Task: estimate the optB88-vdW result for As1 I6 Li2 Tl1 (R-3) (+2% [0001] uniaxial strain, lateral dimensions fixed).
Answer: calculated Eg (direct) 1.988 eV

Task: estimate the PET-OMAD-S (machine-learned potential) result for ordered CaAs₀.₅P₃.₅ (P1).
Answer: lowest ω_opt(Γ) (< 0 if imaginary) 71.41 cm-1